- Ti5Mo3C2N2 [C2], +6.75% shear strain between [100] and [010]: DFT (r2SCAN) electronic DOS in a window of about ±0.4 eV centered on the Fermi energy 0.558 states/eV per atom, strain-induced change in total energy 16.29 meV/atom, shearing stress (τ) 6.616 GPa
- cubic PtAsS [P2_13], cell parameters taken from PtSbS: LAK electronic DOS in a window of about ±0.4 eV centered on the Fermi energy 0.477 states/eV per atom
- V6TeSe [P3]: DFT (r2SCAN) electronic DOS in a window of about ±0.4 eV centered on the Fermi energy 0.599 states/eV per atom, configurational energy (Pm-3 ordering taken as zero) -11.68 meV/atom
- ZrPtGe [Pnma], +1% biaxial strain in the (001) plane: TASK electronic DOS in a window of about ±0.4 eV centered on the Fermi energy 0.198 states/eV per atom